Relaxed structures from a DFT study of an O vacancy near the interface of HfO2/SiO2 on Si(001) (model 2)

They can include metastable forms and reference structures, such as a clean host or a free molecule. Learned potentials proposed many of the starting structures, and made any amorphous part.

A periodic cell (H8Hf66O259Si244, charge +2), relaxed in HSE06:
577
Lattice="10.8885 10.8885 0 -10.8885 10.8885 0 -0.2638 -0.329 39.0348" pbc="T T T"
O -2.933 8.01 0.208
O 7.965 7.993 0.213
O 2.736 8.076 0.26
O -8.206 13.473 0.348
O 2.601 13.495 0.438
O 2.753 19.002 0.354
Si 1.659 6.892 0.607
Si -1.849 9.182 0.579
Si 9.016 9.2 0.578
Si 7.352 12.534 0.647
Si -1.914 3.453 0.747
Si -4.032 6.902 0.722
Si 6.829 6.911 0.661
Si 3.834 9.197 0.737
Si -9.302 12.331 0.746
Si -3.608 12.396 0.749
Si 1.645 17.85 0.684
Si -7.018 9.225 0.808
Si -7.123 14.604 0.79
Si 3.713 14.629 0.845
Si 1.501 12.427 0.99
Si -1.946 14.146 1.099
Si -0.104 8.017 1.755
Si -0.121 18.964 1.793
Si -2.852 5.251 1.941
Si -5.444 13.407 1.91
Si 5.455 13.428 1.862
Si -2.846 16.172 1.916
Si -0.11 2.543 1.972
Si 2.636 5.311 2.068
Si -5.505 8.043 2.133
Si 5.362 8.047 2.091
Si -2.771 10.704 2.128
Si 2.655 10.722 2.055
Si -8.216 10.757 2.076
Si 8.082 10.781 2.054
Si 2.607 16.234 2.126
Si -0.082 13.453 2.35
Si -1.416 6.638 3.225
Si -1.411 17.553 3.236
Si 1.219 3.949 3.349
Si 1.214 9.332 3.286
Si 4.084 12.105 3.317
Si -4.167 14.795 3.334
Si 6.687 14.818 3.335
Si 1.219 20.265 3.304
Si 4.031 6.628 3.409
Si 6.693 9.45 3.407
Si 9.52 12.048 3.399
Si -6.802 12.095 3.364
Si 4.028 17.535 3.449
Si -4.182 9.411 3.474
Si 1.25 14.945 3.532
Si -1.403 11.971 3.554
Si -2.786 18.907 4.648
Si -0.115 5.313 4.694
Si -2.76 7.98 4.679
Si 2.609 8.005 4.677
Si -2.811 13.441 4.737
Si -8.226 13.476 4.663
Si 2.689 13.466 4.699
Si 8.093 13.451 4.668
Si -5.505 16.15 4.737
Si 2.601 18.922 4.694
Si -0.027 10.622 4.816
Si -5.539 10.758 4.804
Si 5.337 10.766 4.772
Si 5.367 16.141 4.758
Si -0.147 16.278 4.787
Si -0.053 21.589 4.757
Si -1.46 3.93 6.046
Si -9.563 12.094 6.044
Si -4.137 17.54 6.037
Si -4.138 6.633 6.053
Si 1.27 6.645 6.05
Si -1.438 9.302 6.12
Si -6.929 9.371 6.085
Si 3.959 9.366 6.061
Si -4.167 12.112 6.12
Si 1.334 12.077 6.058
Si 6.739 12.119 6.07
Si -6.887 14.807 6.08
Si -1.466 14.828 6.085
Si 4.007 14.806 6.114
Si 1.269 17.591 6.101
Si -1.442 20.239 6.075
Si -0.064 2.563 7.378
Si -2.804 5.279 7.426
Si 2.634 5.296 7.414
Si -5.534 7.989 7.396
Si 5.35 7.994 7.387
Si -8.258 10.739 7.448
Si -2.804 10.717 7.432
Si 8.076 10.73 7.412
Si -0.06 13.444 7.389
Si -2.819 16.186 7.436
Si 2.624 16.19 7.428
Si -0.068 7.963 7.46
Si 2.642 10.722 7.451
Si -5.522 13.468 7.461
Si 5.393 13.458 7.453
Si -0.087 18.912 7.464
Si 9.456 12.099 8.747
Si 1.276 3.922 8.758
Si -1.445 6.615 8.793
Si 3.994 6.652 8.781
Si -4.176 9.34 8.762
Si 6.714 9.346 8.75
Si 1.274 9.353 8.798
Si -6.878 12.085 8.779
Si -1.43 12.094 8.757
Si 4.026 12.078 8.771
Si -4.162 14.838 8.814
Si 1.274 14.812 8.765
Si 6.742 14.83 8.812
Si -1.449 17.529 8.786
Si 3.995 17.54 8.789
Si 1.269 20.269 8.811
Si -2.743 2.59 10.142
Si -0.098 5.252 10.136
Si -2.811 7.984 10.129
Si -5.528 10.704 10.11
Si -0.129 10.693 10.121
Si 5.367 10.701 10.111
Si -8.234 13.46 10.102
Si -2.75 13.481 10.137
Si 2.664 13.455 10.093
Si -0.105 16.152 10.127
Si -2.818 18.883 10.13
Si -0.137 21.598 10.13
Si 2.643 8.011 10.168
Si -5.542 16.188 10.156
Si 5.355 16.182 10.152
Si 2.639 18.907 10.166
Si -9.628 12.087 11.382
Si -4.126 12.067 11.395
Si 1.267 12.079 11.369
Si 6.766 12.066 11.395
Si -4.159 6.643 11.508
Si 1.233 6.628 11.471
Si -1.491 9.342 11.518
Si -6.869 9.382 11.522
Si 4.022 9.379 11.52
Si -6.88 14.796 11.497
Si 4.014 14.792 11.492
Si -4.163 17.536 11.508
Si 1.23 17.52 11.467
Si -1.494 20.236 11.52
Si -1.409 3.94 11.581
Si -1.415 14.835 11.571
Si 0.022 2.517 12.833
Si 2.6 5.276 12.803
Si -2.858 10.745 12.845
Si 8.031 10.75 12.849
Si -8.31 10.779 12.77
Si 2.582 10.778 12.766
Si -5.448 13.389 12.765
Si 0.023 13.404 12.813
Si 5.444 13.388 12.764
Si 2.601 16.164 12.792
Si -2.842 5.299 12.93
Si -0.147 7.948 12.865
Si -5.466 8.037 12.877
Si 5.419 8.036 12.88
Si -2.845 16.188 12.926
Si -0.15 18.837 12.864
Si 4.004 6.626 14.101
Si 1.258 9.365 14.095
Si -6.921 12.142 14.088
Si -1.396 12.069 14.113
Si 3.968 12.142 14.084
Si 9.49 12.068 14.127
Si 4.005 17.513 14.091
Si 1.255 20.252 14.098
Si 1.377 3.848 14.24
Si -4.163 14.705 14.233
Si 1.376 14.733 14.227
Si 6.727 14.705 14.236
Si -4.224 9.482 14.321
Si 6.662 9.483 14.316
Si -1.545 6.692 14.354
Si -1.547 17.578 14.351
Si -5.927 15.785 15.318
Si 4.958 15.785 15.313
Si -0.359 4.927 15.372
Si -8.082 8.169 15.359
Si 2.806 8.174 15.366
Si -0.241 10.54 15.441
Si -7.496 14.004 15.424
Si 3.39 14.004 15.417
Si -0.359 15.809 15.366
Si -0.244 21.422 15.448
Si -2.517 2.662 15.54
Si -6.016 10.539 15.533
Si 4.874 10.541 15.529
Si -2.517 13.545 15.531
Si -2.603 8.46 15.69
Si 8.278 8.457 15.682
O -1.472 3.86 15.903
O -7.019 9.295 15.892
O 3.87 9.299 15.896
O -1.473 14.742 15.899
O -1.359 9.47 16.01
O -1.364 20.35 16.013
O 2.085 7.474 16.645
H -10.486 11.164 16.631
H 0.406 11.176 16.62
O 2.091 18.346 16.634
H 5.271 5.245 16.733
O 0.424 5.351 16.712
H 5.263 16.137 16.728
O 0.429 16.226 16.705
O -2.859 12.769 16.923
O 8.031 12.783 16.937
O -5.837 11.282 16.981
O 5.057 11.289 16.974
O -7.097 13.596 16.993
O 3.79 13.598 16.987
O -3.314 8.305 17.179
O 7.552 8.308 17.164
Si 1.175 6.484 17.512
Si 1.179 17.361 17.504
Si -6.247 12.562 17.897
Si 4.64 12.564 17.891
O 0.007 7.369 18.189
O 0.015 18.251 18.179
Si -3.292 12.329 18.419
Si 7.591 12.333 18.427
O 2.108 5.628 18.529
O -3.311 10.691 18.501
O 7.56 10.695 18.492
O 2.108 16.508 18.527
Si -3.318 9.082 18.605
Si 7.566 9.086 18.589
O -4.812 12.933 18.597
O 6.07 12.937 18.601
O -6.989 7.39 19.063
O 3.914 7.381 19.078
O 3.573 12.345 19.122
O -7.309 12.356 19.135
O -6.779 9.923 19.384
O 4.138 9.919 19.381
O -2.017 19.466 19.415
O -2.253 2.004 19.539
O -4.584 8.538 19.493
O 6.322 8.517 19.496
O -2.029 8.558 19.458
O -2.247 12.9 19.522
Si -0.553 7.884 19.593
Si -0.556 18.777 19.574
Si 3.066 6.148 19.698
Si 3.057 17.047 19.695
Si -6.156 8.519 19.855
Si 4.75 8.514 19.862
O 4.145 5.1 20.243
Si -7.269 11.193 20.22
Si 3.616 11.183 20.206
O 4.15 16.013 20.241
O 0.559 8.754 20.304
O 0.55 19.654 20.287
O -0.916 6.571 20.541
O -0.937 17.463 20.518
O -0.422 3.761 20.57
O -0.42 14.649 20.558
O -4.124 5.792 20.718
O -4.142 16.645 20.731
Si -1.248 2.359 20.788
Si -1.245 13.246 20.774
O 2.028 6.546 20.907
O 2.211 10.731 20.927
O 2.008 17.445 20.897
O -0.162 1.12 20.975
O -8.67 10.755 20.959
O -0.173 11.991 20.962
Si 5.415 15.976 21.241
Si -5.492 15.948 21.262
O -6.66 8.341 21.407
O 4.243 8.351 21.416
O -6.298 11.539 21.449
O 4.557 11.541 21.455
Hf -2.64 6.696 21.636
O 5.612 14.432 21.627
Hf -2.66 17.58 21.621
Hf 1.965 8.48 21.701
O 6.968 10.455 21.704
O -5.33 14.408 21.677
Hf 1.938 19.386 21.697
Hf 0.232 5.207 21.803
O -3.89 10.473 21.796
Hf 0.217 16.119 21.781
Si -9.888 11.416 21.915
Si 0.997 11.39 21.887
O -2.108 2.398 22.173
O -2.11 13.286 22.156
O -1.815 19.52 22.211
O -1.808 8.643 22.286
Si -5.236 11.075 22.529
Si 5.672 11.095 22.486
O -4.097 7.914 22.589
O 6.8 7.929 22.605
O -1.722 5.42 22.746
Si -3.236 9.308 22.716
Si 7.665 9.333 22.651
O -10.231 9.999 22.681
O 0.678 9.984 22.684
O -1.739 16.32 22.738
O -5.814 5.711 22.764
O 5.066 5.715 22.775
O 1.632 12.448 22.883
O -9.264 12.455 22.935
O 0.58 7.314 22.962
O 0.539 18.231 22.961
O -0.023 3.716 23.09
O 2.031 4.979 23.118
O -0.037 14.627 23.065
O 2.011 15.899 23.104
O 6.057 12.364 23.428
O -7.999 8.161 23.502
O 2.915 8.152 23.516
O -4.89 12.34 23.5
Hf -5.992 7.708 23.58
Hf 4.911 7.685 23.597
O -5.583 9.921 23.639
Hf -5.522 14.417 23.611
Hf 5.418 14.426 23.559
O 5.383 9.97 23.653
Hf -1.79 3.295 23.9
Hf -1.804 14.183 23.882
Hf -0.483 8.787 24.004
Hf -0.56 19.734 23.975
Hf 1.597 3.169 24.14
O 8.092 10.014 24.058
Hf 1.595 14.051 24.064
O -2.92 9.904 24.189
O 3.676 13.718 24.242
O -3.689 3.96 24.269
O -7.229 13.686 24.338
O -3.718 14.836 24.267
Hf 1.944 17.429 24.435
Hf 1.968 6.512 24.451
O -1.909 7.646 24.944
O -1.964 18.587 24.946
O 3.831 6.49 25.139
O -0.159 2.377 25.226
O -4.74 7.475 25.227
Hf 6.652 11.238 25.185
O -2.641 12.712 25.239
O -0.155 13.272 25.154
O 3.804 17.431 25.161
O 6.133 7.487 25.266
Hf -4.243 11.265 25.252
O 8.239 12.714 25.254
O 0.661 5.178 25.359
O 0.044 10.191 25.401
O 0.634 16.119 25.351
O 0.007 21.128 25.382
O 0.669 7.774 25.6
O 0.628 18.713 25.595
O 5.231 15.235 25.817
O -1.792 4.421 25.924
O -5.678 15.213 25.871
O -1.795 15.342 25.889
Hf -0.908 6.28 26.114
O 5.806 12.807 26.095
O 2.015 14.175 26.083
Hf -0.953 17.214 26.078
O 2.012 3.282 26.168
Hf -1.086 11.682 26.242
O -5.063 12.809 26.226
Hf -1.125 0.802 26.28
Hf -3.341 8.54 26.343
Hf 3.92 13.625 26.32
Hf -3.723 3.512 26.383
Hf 7.478 8.536 26.419
O -5.202 9.987 26.418
O 5.687 9.997 26.412
Hf -6.993 13.584 26.448
Hf -3.722 14.456 26.385
O 8.174 10.458 26.527
O -2.687 10.481 26.569
Hf -5.681 6.273 26.689
Hf 5.171 6.251 26.728
Hf 0.193 3.641 27.035
Hf -9.78 9.383 27.048
Hf 0.2 14.591 26.954
Hf 1.199 9.367 27.116
O 3.099 8.713 27.168
O -7.594 11.796 27.207
O 3.351 11.85 27.194
O -7.883 8.841 27.278
O -1.891 7.539 27.441
O -1.905 18.47 27.444
O -4.033 5.174 27.496
O -4.033 16.109 27.496
O -1.149 13.177 27.623
O -1.22 2.249 27.724
O -4.552 7.735 27.768
O 6.268 7.752 27.84
O 0.086 10.923 27.843
O -0.197 16.447 27.829
O -0.019 -0.024 27.889
O -0.197 5.483 27.867
Hf -6.396 10.147 28.11
Hf 4.467 10.097 28.082
O 3.817 6.101 28.198
O 3.865 14.402 28.211
O 3.842 17.105 28.188
O 7.182 13.605 28.329
O -3.592 13.697 28.307
O -7.094 14.279 28.35
O 1.054 2.606 28.535
O 0.751 7.952 28.45
O 1.086 13.659 28.501
O 0.758 18.943 28.486
O 2.304 10 29.06
O -4.423 10.11 29.05
O 6.392 10.117 29.083
Hf 2.879 12.81 29.052
Hf 2.723 7.573 29.184
Hf -8.083 12.589 29.177
Hf -0.953 17.971 29.229
Hf 2.731 18.594 29.21
Hf -0.972 7.082 29.271
O -8.414 10.334 29.306
O -6.207 11.792 29.319
Hf -3.726 4.49 29.443
O 4.519 11.698 29.422
Hf -0.392 12.266 29.372
Hf -0.453 1.32 29.482
Hf -4.24 12.162 29.537
Hf -3.735 15.393 29.501
O -6.424 8.598 29.572
O 4.396 8.571 29.602
O -2.242 11.581 29.62
Hf 6.477 12.137 29.707
O -2.017 16.323 29.708
O -2.016 5.411 29.765
Hf -4.449 8.159 29.792
O -4.94 6.048 29.929
Hf 6.33 8.102 29.878
Hf 4.135 15.729 29.886
Hf 4.095 4.64 30
O 5.879 6.003 29.959
O 8.508 11.663 30.045
O -2.321 8.415 30.05
O -2.402 19.212 30.073
O -5.206 14.059 30.241
O 5.613 14.211 30.197
O 1.498 12.121 30.417
O 2.66 16.921 30.445
O 2.685 5.933 30.474
O -9.532 12.138 30.549
O 2.99 14.168 30.668
O -0.327 21.186 30.71
O 2.886 3.147 30.833
Hf 1.645 10.105 30.947
O -0.344 10.463 30.869
O -0.469 13.807 30.856
O -0.455 2.853 31.049
O -0.157 6.43 30.995
O 1.861 8.154 31.02
O -0.23 17.416 31.01
O 1.88 19.145 31.037
Hf -9.174 10.216 31.225
Hf 8.678 10.05 31.254
Hf -2.355 10.303 31.271
O -3.097 3.837 31.401
O -3.059 14.742 31.361
O -3.831 11.988 31.482
Hf -1.221 15.639 31.535
Hf -1.178 4.734 31.584
O -4.092 9.162 31.657
O 6.733 9.254 31.671
O 6.39 12.176 31.664
Hf 1.352 13.771 31.728
Hf 1.337 2.703 32.037
O -7.448 10.391 32.116
O 3.194 10.392 32.117
O -5.934 15.573 32.126
O 4.871 15.734 32.108
Hf 1.581 6.503 32.243
Hf 1.521 17.49 32.212
Hf -4.713 13.747 32.309
Hf 6.147 14.026 32.273
O 0.796 15.543 32.377
O 0.794 4.579 32.475
O 5.436 7.375 32.515
O -5.572 7.485 32.652
O -9.732 11.596 32.941
O -6.158 12.514 32.9
Si 4.803 5.969 33.127
Si 6.148 8.718 33.097
Si -4.686 8.754 33.126
Si -6.213 6.079 33.178
O 8.895 10.259 33.221
O -2.054 10.359 33.246
O 1.32 12.553 33.237
O -1.903 5.353 33.291
O 3.242 6.243 33.33
Si -6.643 11.055 33.332
O -1.816 16.16 33.319
O 3.11 17.177 33.365
Si 3.862 10.728 33.523
O 0.578 7.512 33.6
O 0.562 18.529 33.594
O 3.935 12.417 33.663
O 5.139 9.796 33.783
O -5.503 9.986 33.78
O -3.459 8.403 34.135
O 7.346 8.452 34.152
O -4.28 14.184 34.17
O 6.381 14.202 34.215
O 1.553 2.612 34.388
O 5.737 5.753 34.425
Si 2.414 12.323 34.396
O -5.343 5.779 34.493
Si -9.195 11.809 34.457
Si -2.336 9.516 34.6
Si 8.53 9.502 34.614
O -7.693 11.275 34.592
O 2.676 10.731 34.702
Si -1.685 5.146 34.866
Si -1.508 15.914 34.866
O -0.721 3.829 35.034
O -0.465 14.637 34.997
Si 0.028 7.626 35.097
Si 0.039 18.514 35.108
Si -4.58 4.555 35.228
O -0.94 8.928 35.198
Si -4.397 15.414 35.181
O -1.033 19.721 35.263
Si 0.778 3.564 35.543
O -0.922 6.386 35.534
O -0.777 17.181 35.52
O 1.964 13.325 35.554
O -3.071 4.946 35.657
O -10.102 11.27 35.664
O -2.887 15.724 35.694
O 1.616 4.894 35.77
O 7.896 10.394 35.824
O -3.034 10.311 35.854
Si 0.871 14.483 35.902
O 1.68 15.849 35.933
O 1.313 7.517 36.115
O 1.33 18.491 36.123
O -5.338 15.19 36.476
O 5.422 15.204 36.549
Si 1.929 6.154 36.758
Si 1.941 17.165 36.844
O 0.728 2.654 36.872
O 3.549 6.15 36.931
Si 0.242 1.113 37.017
O -1.603 12.079 36.982
O 3.556 17.19 37.047
O -1.356 1.062 37.089
Si -2.638 10.842 37.313
Si 8.346 10.868 37.305
O 0.307 14.034 37.358
Si 4.716 5.183 37.533
Si 4.651 16.127 37.621
Si -0.571 12.842 37.906
O 7.128 11.581 38.126
O 1.162 5.875 38.172
O 8.977 9.648 38.188
O -1.902 9.705 38.218
O -3.84 11.516 38.204
O 1.123 16.899 38.23
O -10.028 11.348 38.349
H -1.804 3.512 38.397
O 5.767 6.084 38.373
O 4.02 4.085 38.469
O -5.126 6.05 38.461
O 3.863 15.051 38.514
H -6.656 9.477 38.627
H 4.195 9.472 38.567
H -1.59 13.88 38.635
O 0.27 11.761 38.72
